When Mg2ScPd2 intermetallic (P-3m1) is calculated with TM, the density of electronic states g(E) within roughly 0.2 eV on either side of the Fermi level is 0.560 states/eV per atom.
We ran GGA-PBEsol on the (101) surface of SmVO4 (I41/a) (9.3 Å film) and found that its density of electronic states g(E) within roughly 0.2 eV on either side of the Fermi level is 1.152 states/eV per atom, its spin polarization ratio near the Fermi energy is 100 % and its maximum atom-resolved spin moment is 4.929 μ_B.
We ran MS1 on a (111)-cut slab of titanium telluride Ti3Te (ca. 7 Å thick, outermost titanium exchanged for tin) and found that its density of electronic states g(E) within roughly 0.2 eV on either side of the Fermi level is 0.775 states/eV per atom.
We ran r²SCAN on the (100) surface of SrCa2Zn2 (Cmmm) (8.8 Å film) (remark: doubtful) and found that its density of electronic states g(E) within roughly 0.2 eV on either side of the Fermi level is 0.868 states/eV per atom.
We ran GGA-PBEsol on a (001)-oriented surface of YFe4Sn6 intermetallic (I-42m) (14.1 Å thick layer) (remark: doubtful) and found that its density of electronic states g(E) within roughly 0.2 eV on either side of the Fermi level is 0.763 states/eV per atom, its spin polarization ratio near the Fermi energy is -14.28 % and its maximum atom-resolved spin moment is 1.880 μ_B.
When a (110) film of ScSbSe (about 11 Å thick (on the ordered crystal's own axes), with In for the outermost Sc) is calculated with LDA, the density of electronic states g(E) within roughly 0.2 eV on either side of the Fermi level is 0.477 states/eV per atom.
When a (001)-cut slab of Au2Cu3Al2 intermetallic (≈13-Å-thick layer with the outermost Al substituted by Si, indices in the ordered crystal's lattice basis) is calculated with LDA, the density of electronic states g(E) within roughly 0.2 eV on either side of the Fermi level is 0.413 states/eV per atom.
We ran SOGGA on the (110) surface of RuNbO4 (I41md) (9.6 Å film) and found that its density of electronic states g(E) within roughly 0.2 eV on either side of the Fermi level is 0.437 states/eV per atom, its spin polarization ratio near the Fermi energy is -21.27 % and its maximum atom-resolved spin moment is 0.758 μ_B.
We ran SCAN+rVV10 on Mo2CoNi (I4/mmm) and found that its density of electronic states g(E) within roughly 0.2 eV on either side of the Fermi level is 0.657 states/eV per atom, its Fermi velocity averaged over the Fermi surface is 5.272 10⁵ m/s, its spin polarization ratio near the Fermi energy is 29.66 % and its maximum atom-resolved spin moment is 1.389 μ_B.
When the (100) surface of In3BiTe4 (I4/mmm) (15.6 Å film) is calculated with GGA-PBEsol, the density of electronic states g(E) within roughly 0.2 eV on either side of the Fermi level is 0.541 states/eV per atom.
We ran r²SCAN on a (110)-oriented surface of Pt2Pd intermetallic (I4/mmm) (9.8 Å thick layer) and found that its density of electronic states g(E) within roughly 0.2 eV on either side of the Fermi level is 1.650 states/eV per atom.
When a (110)-oriented surface of PtNi2CuAl2 intermetallic (P4mm) (4.1 Å thick layer) is calculated with r²SCAN, the density of electronic states g(E) within roughly 0.2 eV on either side of the Fermi level is 0.705 states/eV per atom.